Crystal & Space group & Case & Method & Remark & Result \\
\hline
one Na adatom on free-standing 1L 1H-MoS$_{2}$ with one substitutional Nb (Nb_Mo) & - & where it lands, in a periodic sheet of 81 atoms & HSE06+rVV10 on r2SCAN+rVV10 geometries & - & HOMO energy referenced to vacuum at the atom-bearing face -5.61 eV; lowest unoccupied eigenvalue aligned to the electrostatic vacuum potential on the atom's side -3.46 eV \\
surface-bound C$_{2}$H$_{4}$ on aluminum-terminated RuAl(100) & - & - & optB88-vdW//rev-vdW-DF2 & the same calculation in rev-vdW-DF2 missed its lab check & adsorption energy E$_{ads}$ (negative = bound) -1.02 eV; formation energy relative to CH$_{4}$(g) and H$_{2}$(g) 1.30 eV \\
gas-phase dissociative electron attachment e⁻ + GeH3Ph → GeH3⁻ + Ph & - & - & ωB97M-V//ωB97X-D3(BJ) & not checked against measurements & thermodynamic threshold (T = 0 K) 2.08 eV \\
N-doped amorphous Ga-Zn-O (one N_O, Ga:Zn = 1:5) & - & at an O site originally bonded to Zn at 1.90 Å, Zn at 1.95 Å, Zn at 1.99 Å, Zn at 2.06 Å & HISS & a learned potential made the glass; not checked against measurements, and a related check on crystals missed; a single hole may be bound too weakly; one site in one model & U_eff 0.68 eV \\
methylated amorphous SiO$_{2}$ as a model for SiOCH, with 2.8 Si–CH$_{3}$ nm⁻² and 1.4 OH nm⁻² & - & reaction O-H* + MoO2Cl2 → O-MoO2Cl* + HCl at a full inhibitor layer of acetylacetone (enol) (bound by Hacac + OH* → C5H7O2* + H2O; 0.7 per nm²), 1.45 nm² cell, gas at 10 Pa & transition-state theory on ωB97M-V//r2SCAN+rVV10 & not checked against measurements; one patch of a glass that a learned potential made; the slab may have a lower form; with estimated vibrations & log₁₀ of the net reaction rate per surface site (s⁻¹) at 250 °C, side reactions ignored -14.4; log₁₀ of the net reaction rate per surface site (s⁻¹) at 400 °C, side reactions ignored -11.2; log₁₀ of the net reaction rate per surface site (s⁻¹) at 550 °C, side reactions ignored -9.2 \\
vacancy-compensated ZB Al$_{0.83}$Sc$_{0.17}$N (4.17% of cation sites and 4.17% of N sites vacant) & - & stress-free, one quasi-random Al38Sc8N46 cell & r2SCAN+rVV10 & - & a-axis lattice parameter 4.458 Å \\
amorphous HfO2 with 6.7 F per nm² & - & reaction F* + BuSH → SBu* + HF (BuSH = butanethiol), 1.19 nm² cell & optB88-vdW//r2SCAN+rVV10 & r2SCAN+rVV10 missed its lab check on barriers; includes a rearrangement of the surface; one patch of a glass that a learned potential made; the slab has a lower form & surface reaction barrier starting from the adsorbed state 1.54 eV \\
surface reaction NH$_{2}$* + O* ⟶ NH* + OH* on the N/Ti-terminated TiN(100) slab & - & - & harmonic transition-state theory on rev-vdW-DF2 & this method missed its lab check on barriers & log10 k$_{fwd}$ (s⁻¹ per site, unit coverages) at 200 °C 6.8; log10 k$_{fwd}$ (s⁻¹ per site, unit coverages) at 300 °C 7.7; log10 k$_{fwd}$ (s⁻¹ per site, unit coverages) at 400 °C 8.3; log₁₀(k_−1/s⁻¹), reverse step, per site with θ = 1 for each reacting adsorbate, T = 300 °C 12.7 \\
aqueous equilibrium [Fe(CN)3(H2O)3]⁻ + CN⁻ ⇌ [Fe(CN)4(H2O)2]²⁻ + H2O & - & ligand, in any protonation state: cyanide & PBE0-D3(BJ)/SMD//B3LYP-D4 with 12 explicit outer waters & the same calculation in ωB97M-V/SMD missed its lab check; the method's mean absolute error on like measurements is 2.2 log units; a species may have a lower form & log10 of the stability constant at 25 °C 5.4 \\
[Cd(NH$_{2}$OH)(OH)(H$_{2}$O)$_{4}$]⁺ dissolved in water & - & octahedral, singlet, ligand bound by 1 amine N, protonated at O on N; ligand, in any protonation state: hydroxylamine & B3LYP-D4/C-PCM with no outer waters & - & d(Cd–N_amine) 2.382 Å; length of the Cd–O(H) bond 2.214 Å; r$_{min}$(Cd–O$_{water}$) 2.374 Å; greatest cadmium–oxygen bond length to an aqua ligand 2.409 Å \\
gaseous RuOF2 & - & name: difluorooxoruthenium & PBE0-D3(BJ)//ωB97X-D3(BJ) & not checked against measurements; a ground state's spin is unsure & adiabatic IP 10.50 eV \\
intermediate formed when ZrCl$_{4}$ undergoes gas-phase ligand exchange with AlH$_{3}$ to yield ZrHCl$_{3}$ and AlH$_{2}$Cl & - & singlet, with both the old and the new bonds & r2SCAN-D4//ωB97X-D3(BJ) & not checked against measurements & enthalpy relative to the separated reactants at 298 K -104.4 kJ/mol \\
CH3CC adsorbed on Si-terminated Mo3Si(110) & - & - & optB88-vdW//rev-vdW-DF2 & the same calculation in rev-vdW-DF2 missed its lab check & formation energy relative to CH$_{4}$(g) and H$_{2}$(g) 3.34 eV \\
hcp Ru(0001) / P63/mmc Al3Ir(11-20) junction & - & listed from the bottom up, matched at 17:2 surface cells, strained by up to 2.5%, each crystal's close-packed rows turned from the last one's by 9° & DFT (PBEsol) & the same calculation in r2SCAN missed its lab check; an idealized interface & W$_{ad}$ of the Ru/Al$_{3}$Ir interface with Ru below 4.29 J m-2 \\
zinc blende indium arsenide & F-43m & interstitial Mo atom & HSE06 hybrid DFT & a lower state may be missing; spin-orbit coupling matters here, and is left out; less sure for a partly filled d or f shell; a charge may not be stable; this method missed its lab check & charge-state transition level (3+/2+) referenced to the VBM 0.06 eV; charge-state transition level (3+/2+) under the CBM 0.37 eV; charge-state transition level (2+/+) referenced to the VBM 0.23 eV; charge-state transition level (2+/+) under the CBM 0.19 eV \\
the gas-phase ion-pair formation e⁻ + nBuSH → nBu⁺ (rearranged) + SH⁻ + e⁻ & - & parent molecule: 1-butanethiol & r2SCAN-D4//ωB97X-D3(BJ) & not checked against measurements & thermodynamic threshold (T = 0 K) 7.79 eV \\